{"formula": "bare tetragonal SrTiO3(001), TiO2-ended", "case": "recoil ejection of O from the surface, kick along the outward normal to the O atom, which has 2 O-Sr and 2 O-Ti bonds to the surface and is outermost, 1.21 nm² cell at 0 K, one trajectory after a recoil of 10.23 eV", "xc": "r2SCAN molecular dynamics", "rise of the O (at 4.9 fs) [Å]": 0.54, "rise of the O (at 10.1 fs) [Å]": 1.07, "rise of the O (at 15.01 fs) [Å]": 1.52, "rise of the O (at 22.09 fs) [Å]": 2.04, "rise of the O (at 30.63 fs) [Å]": 2.57, "rise of the O (at 41.09 fs) [Å]": 3.08}
{"formula": "Ga-Zn-O in the amorphous phase (Ga:Zn at. ratio 2:1)", "case": "Ga atom (bonded to 4 O; 3.73 Å from the defect) at an O vacancy holding two H (charge 0; as two H on metals; the missing O was bonded to 2 Ga and 2 Zn; nearest metals Ga at 2.2 Å, Ga at 2.4 Å, Zn at 2.5 Å, Zn at 2.6 Å and Ga at 3.6 Å)", "xc": "r2SCAN meta-GGA", "remark": "such values missed their lab check; a learned potential made the glass; the sign means little, as η is near 1", "quadrupole coupling C_Q of ⁷¹Ga [MHz]": 18.3, "field-gradient asymmetry η": 0.96}
{"formula": "zircon-type HfSiO4", "case": "Al_Si–Y_Hf center, charge -1, spin 1/2, about Cs symmetry, nucleus: Y with 8 O at 2.17 to 2.40 Å, part of the defect, 2.28 Å from the atom with the most spin", "xc": "PBEsol on HSE06 geometries", "remark": "the isotropic part lacks core polarization", "isotropic ⁸⁹Y hyperfine coupling a [MHz]": 3.33, "axial ⁸⁹Y hyperfine coupling b (A∥ = a + 2b) [MHz]": 0.10}
{"formula": "CH3CHNH adsorbed on Pt(111)", "xc": "rev-vdW-DF2", "zero-point energy change on adsorption [eV]": 0.06, "net Bader charge on the adsorbate [e]": -0.10, "work function change on adsorption (one adsorbate per 1.29 nm²) [eV]": -0.74, "highest harmonic wavenumber of the adsorbate [cm-1]": 3313}
{"formula": "surface step Al(CH3)3Cl* + NiCl* → Al(CH3)2Cl* + Ni(CH3)Cl* on the aluminum-terminated (10-11) face of Ni2Al3", "xc": "harmonic transition-state theory on RPBE//rev-vdW-DF2", "remark": "the barrier may be far too high, as the path may not begin at the reactant's lowest pose; only an estimate, as no saddle converged", "log10 of the forward rate constant in s⁻¹ (200 °C, per site at unit coverages)": -11.6, "log10 of the forward rate constant in s⁻¹ (300 °C, per site at unit coverages)": -7.9, "log10 of the forward rate constant in s⁻¹ (400 °C, per site at unit coverages)": -5.3, "log10 of the backward rate constant in s⁻¹ (300 °C, per site at unit coverages)": -10.0}
{"formula": "coherently strained Al0.25Ga0.75N on GaN(0001)", "case": "Ga atom (bonded to 3 N at 1.95 to 2.00 Å; 1.9 Å from the defect's centre; 0.9 Å into the GaN from the interface at the Ga face (0001) of GaN) at an N vacancy (charge 0; spin moment 1 μB; 1.6 Å into the GaN from the interface at the Ga face (0001) of GaN) in a stack", "xc": "PBEsol ΔSCF on HSE06 geometries", "remark": "atoms' shifts narrowly missed their lab check; one small model of the interface; the alloy is an ordered stand-in; the mean of any spin-split line", "core-level Ga 2p binding-energy shift (relative to the mean line inside the GaN without the defect) [eV]": -0.16}
{"formula": "Si dangling bond plus H, back-bonded to two Si and one O, near the interface of an Al2O3/SiO2 stack on Si(001)", "case": "d = 0.6 Å into Si, interface 1: upper Si(001)/SiO2", "xc": "HISS", "remark": "one site in one model; a lower structure may be missing; the same calculation in HSE06 missed its lab check", "binding energy (positive if bound) relative to a free H atom (charge 0 before and after) [eV]": 3.70, "binding energy (positive if bound) relative to a free H atom (Fermi level at the VBM of Si) [eV]": 3.39, "binding energy (positive if bound) relative to a free H atom (Fermi level at mid-gap of Si) [eV]": 3.70, "binding energy (positive if bound) relative to a free H atom (Fermi level at the CBM of Si) [eV]": 3.70}
{"formula": "amorphous 1:3:6 indium-gallium-zinc oxide", "case": "O atom (neighbours Ga at 1.93 Å (which has 4 O), Zn at 1.97 Å (4 O), Zn at 1.99 Å (3 O), In at 2.16 Å (5 O); 2.54 Å from the defect) at an O vacancy (charge +2; the missing O was bonded to 1 Ga and 3 Zn; nearest metals Zn at 2.0 Å, Zn at 2.5 Å, Zn at 2.8 Å, Zn at 2.8 Å and Ga at 3.0 Å)", "xc": "r2SCAN ΔSCF", "remark": "not checked against measurements; a learned potential made the glass; includes a lasting rearrangement of the glass; without the cell's charged background, about 0.2 eV higher per unit of positive charge", "core-level O 1s binding-energy shift (relative to its element's mean in the defect-free film) [eV]": 1.16}
{"formula": "the first transition state in the aqueous cleavage of the Si-O bond of SiH(CH3)2-OSiH3 (a cluster model of a silylated oxide or low-k film) by OH⁻", "case": "3 further explicit waters, etchant at 1 mol/L, associative path; at this point: Si-O forms", "xc": "ωB97M-V/SMD//B3LYP-D4", "Si-O Wiberg bond order (bond to the leaving group)": 0.62, "intrinsic atomic orbital charge on the central Si [e]": 1.38, "intrinsic atomic orbital charge on the leaving O [e]": -1.03, "Si-O Wiberg bond order (forming bond)": 0.14}
{"formula": "H atom trapped in an O vacancy in amorphous In-Ga-Sn-Zn oxide (In:Ga:Sn:Zn = 2:1:1:2)", "xc": "DD-PBE0", "remark": "a learned potential made the glass; not checked against measurements; leaves out levels buried in the valence band; some of its traps are shallow in r2SCAN, and may ionise in a larger cell", "standard deviation over sites of the filled Kohn-Sham defect level (charge -1) [eV]": 0.39}
{"formula": "a single Mn adatom on Pd(100)", "xc": "transition-state theory on PBEsol", "remark": "the same calculation in r2SCAN+rVV10 missed its lab check on barriers", "rate per path of hopping in the easiest direction (25 °C) [s⁻¹]": 0.020, "rate per path of hopping in the easiest direction (100 °C) [s⁻¹]": 15, "rate per path of hopping in the easiest direction (250 °C) [s⁻¹]": 28000, "rate per path of hopping in the easiest direction (400 °C) [s⁻¹]": 1.8e+06}
{"formula": "the reaction SiBrI2* → SiBrI* + I* on Mo/Si-terminated tetragonal MoSi2(110)", "xc": "optB88-vdW//rev-vdW-DF2", "remark": "the same calculation in rev-vdW-DF2 missed its lab check; further bonds break past the saddle", "activation barrier from the adsorbed reactant [eV]": 0.10}